Calculated properties

| Compound | Space group | Case | Functional | Seebeck coefficient α at 600 K for 10¹⁹ cm⁻³ electron doping with relaxation time τ ∝ 1/DOS [μV K⁻¹] | Seebeck coefficient at 600 K and a hole concentration of 10¹⁹ cm⁻³ (scattering rate proportional to the DOS) [μV K⁻¹] |
|---|---|---|---|---|---|
| Zn$_5$TeSe$_4$ | I$\bar{4}$m2, tetragonal | temperature: 600, bands: hse06, doping: 19 | Boltzmann transport with scattering in proportion to the density of states (r2SCAN's bands fitted to HSE06's, with spin-orbit coupling) | -100 | 254 |
| BaMg$_2$Sb$_2$ | P$\bar{3}$m1, trigonal | temperature: 600, doping: 19 | scattering in proportion to the density of states in r2SCAN with spin-orbit coupling | -365 | 260 |